LAK on r²SCAN geometries run on GaAlAs2 (P-4m2) with a substitutional Cd concentration of 6.8×10²⁰/cm³ (6.25% of Al lattice sites), ordered alloy, periodic array of neutral dopants, at the undoped r2SCAN lattice, no spin-orbit coupling (remark: not checked against measurements) finished: shift of the valence band maximum on doping, referenced to the host atomic cores = 0.133 eV, VBM spectral weight = 88 %, proportion of the VBM wavefunction residing on Cd = 4.0 %, dopant-induced CB edge shift (host-core reference) = 0.035 eV, retained spectral weight at the conduction band minimum (CBM) = 97 %, Cd contribution to the conduction band minimum = 0.2 %
HSE06 on r²SCAN geometries run on B-doped AlN (P63mc, 2.78% of Al sites substituted, 1.3×10²¹ cm⁻³), periodic array of neutral dopants, at the undoped r2SCAN lattice, no spin-orbit coupling (remark: not checked against measurements) finished: shift of the valence band maximum on doping, referenced to the host atomic cores = 0.068 eV, VBM spectral weight = 98 %, proportion of the VBM wavefunction residing on B = 0.3 %, dopant-induced CB edge shift (host-core reference) = -0.057 eV, retained spectral weight at the conduction band minimum (CBM) = 94 %, B contribution to the conduction band minimum = 2.2 %
TASK on r²SCAN geometries run on AlN (space group P63mc) with 1.39% C occupancy of the Al sites (6.7×10²⁰ C atoms per cm³), periodic array of neutral dopants, at the undoped r2SCAN lattice, site symmetry m, no spin-orbit coupling (remark: not checked against measurements; another form is close in energy, and other methods may prefer it) finished: shift of the valence band maximum on doping, referenced to the host atomic cores = 0.040 eV, VBM spectral weight = 82 %, proportion of the VBM wavefunction residing on C = 0.0 %, energy of the minority-spin valence band edge relative to the majority-spin edge = 0.004 eV, dopant-induced CB edge shift (host-core reference) = -0.152 eV, retained spectral weight at the conduction band minimum (CBM) = 66 %
r2SCAN run on heavily doped GaP (F-43m) with 3.12% substitution of Ga by In ([In] = 7.7×10²⁰ cm⁻³), periodic array of neutral dopants, at the undoped r2SCAN lattice, no spin-orbit coupling (remark: not checked against measurements) finished: shift of the valence band maximum on doping, referenced to the host atomic cores = 0.015 eV, VBM spectral weight = 99 %, proportion of the VBM wavefunction residing on In = 1.2 %, dopant-induced CB edge shift (host-core reference) = 0.021 eV, retained spectral weight at the conduction band minimum (CBM) = 97 %, In contribution to the conduction band minimum = 1.8 %
LAK on r²SCAN geometries run on heavily doped AlP (F-43m) with 1.56% substitution of P by Se ([Se] = 3.8×10²⁰ cm⁻³), periodic array of neutral dopants, at the undoped r2SCAN lattice, no spin-orbit coupling (remark: not checked against measurements) finished: shift of the valence band maximum on doping, referenced to the host atomic cores = -0.024 eV, VBM spectral weight = 98 %, proportion of the VBM wavefunction residing on Se = 0.4 %, dopant-induced CB edge shift (host-core reference) = -0.029 eV, retained spectral weight at the conduction band minimum (CBM) = 99 %, Se contribution to the conduction band minimum = 1.3 %
TASK on r²SCAN geometries run on V-doped Ge (Fd-3m, 3.4×10²⁰ cm⁻³, 0.781 at.% substitutional V), periodic array of neutral dopants, at the undoped r2SCAN lattice, no spin-orbit coupling, conduction band edge taken at L (remark: not checked against measurements) finished: shift of the valence band maximum on doping, referenced to the host atomic cores = -0.038 eV, VBM spectral weight = 90 %, proportion of the VBM wavefunction residing on V = 4.6 %, energy of the minority-spin valence band edge relative to the majority-spin edge = 0.098 eV, dopant-induced CB edge shift (host-core reference) = 0.043 eV, retained spectral weight at the conduction band minimum (CBM) = 94 %
TASK on r²SCAN geometries run on heavily doped AlP (F-43m) with 3.12% substitution of Al by Zn ([Zn] = 7.6×10²⁰ cm⁻³), periodic array of neutral dopants, at the undoped r2SCAN lattice, no spin-orbit coupling (remark: not checked against measurements) finished: shift of the valence band maximum on doping, referenced to the host atomic cores = 0.137 eV, VBM spectral weight = 89 %, proportion of the VBM wavefunction residing on Zn = 4.3 %, dopant-induced CB edge shift (host-core reference) = 0.075 eV, retained spectral weight at the conduction band minimum (CBM) = 99 %, Zn contribution to the conduction band minimum = 1.2 %
HSE06 on r²SCAN geometries run on GaAs (F-43m) with F on 3.12% of the As sites (6.9×10²⁰ cm⁻³), periodic array of neutral dopants, at the undoped r2SCAN lattice, site symmetry mm2, no spin-orbit coupling (remark: not checked against measurements) finished: shift of the valence band maximum on doping, referenced to the host atomic cores = -0.088 eV, VBM spectral weight = 87 %, proportion of the VBM wavefunction residing on F = 0.3 %, dopant-induced CB edge shift (host-core reference) = 0.108 eV, retained spectral weight at the conduction band minimum (CBM) = 80 %, F contribution to the conduction band minimum = 0.1 %
HSE06 on r²SCAN geometries run on Sn_Ga-doped α-Ga2O3 (R-3c) at 6.25% Ga-site occupancy (2.6×10^21 cm^-3), periodic array of neutral dopants, at the undoped r2SCAN lattice, no spin-orbit coupling (remark: not checked against measurements) finished: shift of the valence band maximum on doping, referenced to the host atomic cores = -0.106 eV, VBM spectral weight = 98 %, proportion of the VBM wavefunction residing on Sn = 0.3 %, dopant-induced CB edge shift (host-core reference) = -0.461 eV, retained spectral weight at the conduction band minimum (CBM) = 97 %, Sn contribution to the conduction band minimum = 8.7 %